Computed values

- TiLa$_3$As$_5$ in P6$_3$/mcm, no. 193: DFT (PBE) volume 23.3 Å³/atom
- Cu5ScSe4 in I-4: r2SCAN+rVV10 volume 18.6 Å³/atom
- ReU$_2$B$_6$ in Pbam, no. 55: DFT (r2SCAN) volume 10.8 Å³/atom
- Cs2ZnCl2F2 in Pnma: r2SCAN+rVV10 volume 25.6 Å³/atom
- Ga$_3$Ir$_3$Nb$_3$Li in I$\bar{4}$m2, no. 119: DFT (r2SCAN) volume 16.6 Å³/atom
- Lu$_2$LiSbO$_6$ in P1, no. 1: hybrid DFT (HSE06) volume 13.0 Å³/atom
- PdMnCoF$_6$ in P312, no. 149: r2SCAN+U volume 12.7 Å³/atom
- TiCu$_4$Se$_4$ in P$\bar{4}$3m, no. 215: HSEsol volume 19.4 Å³/atom